Cu₃InO₆ (space group Cmmm, No. 65) / G0W0 from HSE06 / smallest same-spin direct gap from G0W0 on top of HSE06: 2.24 eV / energy separation between spin-up and spin-down conduction band minima from one-shot GW on HSE06: 0.00 eV / bandgap from single-shot GW on top of HSE06: 2.20 eV / valence band edge spin splitting (HSE06+G0W0): 0.00 eV
Zn₂GaMoO₅ (space group P3m1, No. 156) / G0W0 from HSE06 / smallest same-spin direct gap from G0W0 on top of HSE06: 2.29 eV / energy separation between spin-up and spin-down conduction band minima from one-shot GW on HSE06: 0.00 eV / bandgap from single-shot GW on top of HSE06: 2.13 eV / valence band edge spin splitting (HSE06+G0W0): 0.00 eV
LaCu₂O₄ (space group C2/c, No. 15) / G0W0 from HSE06 / smallest same-spin direct gap from G0W0 on top of HSE06: 2.16 eV / energy separation between spin-up and spin-down conduction band minima from one-shot GW on HSE06: 0.05 eV / bandgap from single-shot GW on top of HSE06: 2.16 eV / valence band edge spin splitting (HSE06+G0W0): 0.90 eV